Calculated properties

Calculations on W<sub>Sc</sub> in FeZr<sub>2</sub>Sc (No. 62) (with 25% tungsten) with HSE06 yield an average DOS within approximately ±0.4 eV of the Fermi level of 0.683 states/eV per atom.

With r2SCAN, we obtain for Ga<sub>3</sub>N<sub>2</sub>P(11-20) surface (No. 156) (8.5 Å thin film) a mean NN distance of 1.980 Å, a distance between the top and bottom atomic planes of the slab of 8.099 Å and a closest atom–atom distance of 1.844 Å.